Calculated properties

Rh substituting for Ta in wolframite-type GaTaO4 [P2/c] (1 in 4) was studied in SCAN+rVV10 (remark: doubtful: it includes the strain energy of another functional's geometry), where its substitution energy equals 8.95 eV.
Within HSE, the cubic BiRb3 (110) surface [Fm-3m, cubic] (6.3 Å film) is found to have a computed smallest direct gap of 0.279 eV.
Within r²SCAN+SOC, the Mo3Ti (010) surface [Cmmm, orthorhombic] (11.2 Å film) is found to have a computed band gap of 0.00 eV.
the Al2B2N3As (010) surface [Cm, monoclinic] (6.6 Å film) was studied in optB88-vdW, where its ionization potential equals 4.61 eV.
Within GGA-PBEsol, a neutral Hf vacancy (site 2 of 4) in Hf7C3 [R-3m] (30-atom cell) is found to have a density of states within about 0.4 eV of the Fermi level of 0.667 states/eV per atom.
the Pt2Fe (10-10) surface [P-62m, hexagonal] (19.1 Å film) was studied in r²SCAN, where its net magnetic moment equals 1.36 μB per atom.
Within SevenNet-0 (machine-learned potential), ZrTi2CrN4 [R3m, rhombohedral] is found to have a shear modulus (Hill average) of 79.70 GPa, a Young's modulus (Hill average) of 216.1 GPa, an elastic constant C11 of 370.5 GPa, an elastic constant C12 of 214.2 GPa, an elastic constant C13 of 194.8 GPa and an elastic constant C33 of 309.9 GPa.
Within GGA-PBEsol, Au3Ge2 [P-1] is found to have a formation energy of 0.04 eV per atom.